Computed values

[DFT (PBEsol)] InLiMn2Sn2 (#74) (remark: doubtful: two programs disagree under PBEsol): electronic density of states near the Fermi level (within about 0.4 eV) = 0.606 states/eV per atom
[DFT (PBEsol)] CoPtSi4 (#123) (remark: doubtful): electronic density of states near the Fermi level (within about 0.4 eV) = 0.253 states/eV per atom
[DFT (PBEsol)] CaAuZn2Sn (Fmm2): electronic density of states near the Fermi level (within about 0.4 eV) = 0.430 states/eV per atom
[OFR2] Ni3PdSi8 (Pm-3m): electronic density of states near the Fermi level (within about 0.4 eV) = 0.279 states/eV per atom, mixing enthalpy with respect to Fm-3m NiSi2 and Fm-3m PdSi2 = 15.36 meV/atom
[HSE06+D3(BJ)] ordered PtS0.75Se1.25 (#156) (remark: doubtful: it relaxed to a cell whose proportions differ from the given one's by over 8%): electronic density of states near the Fermi level (within about 0.4 eV) = 0.163 states/eV per atom
[MS-B86bl] AgGaZr (#38): electronic density of states near the Fermi level (within about 0.4 eV) = 0.600 states/eV per atom
[r2SCAN+D3(BJ)] AuCaCuSi2 (#22): electronic density of states near the Fermi level (within about 0.4 eV) = 0.294 states/eV per atom
[vdW-DF-cx] AlPd2Pt (#69): electronic density of states near the Fermi level (within about 0.4 eV) = 0.585 states/eV per atom
[DFT (PBEsol)] Sr5CaMg2Ag4 (I4/mmm), on the lattice of BaSr5Mg2Ag4: electronic density of states near the Fermi level (within about 0.4 eV) = 0.780 states/eV per atom
[r2SCAN meta-GGA] LaAgHgGa2 (F222): electronic density of states near the Fermi level (within about 0.4 eV) = 0.378 states/eV per atom, ω_max(Γ) of the simulation cell = 234.3 1/cm
[DFT (PBEsol)] IrMo (#123): electronic density of states near the Fermi level (within about 0.4 eV) = 0.611 states/eV per atom
[DFT-LDA] HfIr9Ti2 (#164): electronic density of states near the Fermi level (within about 0.4 eV) = 0.677 states/eV per atom, mixing enthalpy with respect to Pm-3m TiIr3 and Pm-3m HfIr3 = 10.08 meV/atom
[HSE06 hybrid DFT] CaLaZn (Cm): electronic density of states near the Fermi level (within about 0.4 eV) = 0.823 states/eV per atom
[rVV10] ordered NbZr0.5Ti0.5S2Se2 (#12): electronic density of states near the Fermi level (within about 0.4 eV) = 0.525 states/eV per atom
[DFT (PBEsol)] Al4Au4Nb3V (#12): electronic density of states near the Fermi level (within about 0.4 eV) = 0.776 states/eV per atom, near-EF spin polarization = 7.87 %, ω_max(Γ) of the simulation cell = 339.3 1/cm, max. atomic spin moment ms = 1.653 μB, mixing enthalpy with respect to P63/mmc NbAuAl and P63/mmc VAuAl = -0.133 meV/atom
[optB88-vdW] IrMn (#51): electronic density of states near the Fermi level (within about 0.4 eV) = 0.794 states/eV per atom, max. atomic spin moment ms = 1.658 μB